First-principles data

Formula  Space group  System  Functional  Remark  Result
4H-germanium  -  +3% strain applied along the [0001] axis  HSEsol  -  calculated band gap 0.33 eV
Ca5MgTe5S  Cm  under biaxial strain of -0.75% in the (100) plane  GW (G0W0@r2SCAN)  -  calculated smallest direct gap 3.627 eV
AgInSeTe  R3m  under biaxial strain of +1.2% in the (0001) plane  WC  doubtful  mean Fermi velocity 3.150 10⁵ m/s
Cs2TlBr3  Immm  -  vdW-DF2  -  calculated band gap 3.55 eV
CmPt2  Fd-3m  -0.5% strain applied along the [111] axis  hybrid DFT (HSE06)  -  calculated band gap 0.00 eV
Cu2ZnSi2  C2/m  under biaxial strain of +2% in the (001) plane  HSEsol  -  volume 14.8 Å³ per atom
ordered AlP0.5Sb0.5  Fdd2  I-42d ordering  hybrid DFT (HSE06)  -  volume 24.4 Å³ per atom
Ta3Nb3W4Mo4  Amm2  67% unlike-species pairs, Amm2 ordering  PET-OMat-S (machine-learned potential)  -  lowest optical phonon at the zone centre (negative if imaginary) 51.72 cm⁻¹